DFT results

monoclinic HfO2 (P21/c), C on O's site next to Zr on Hf's site, charge -2, on the O site with 4 Hf at 2.14 to 2.25 Å, atom: Zr with 6 O at 2.09 to 2.29 Å and 1 C at 2.10 Å, part of the defect by r2SCAN ΔSCF (remark: such values missed their lab check, which had only other elements) → initial-state part of the Zr 3d shift (relative to Zr on Hf's site at charge 0) -1.33 eV
layer of (100)-oriented o-Hf₀.₅Zr₀.₅O₂ with an amorphous SiO₂ underlayer, Zr atom (bonded to 6 O at 2.04 to 2.25 Å; 2.3 Å from the defect's centre; 1.0 Å into the orthorhombic Hf0.5Zr0.5O2 from the interface) at an O vacancy (charge -1; spin moment 1 μB; 0.3 Å into the orthorhombic Hf0.5Zr0.5O2 from the interface) in a stack by PBEsol ΔSCF on HSE06 geometries (remark: atoms' shifts narrowly missed their lab check; one small model of the interface; the alloy is an ordered stand-in) → initial-state part of the Zr 3d shift (relative to the same atom without the defect) -0.71 eV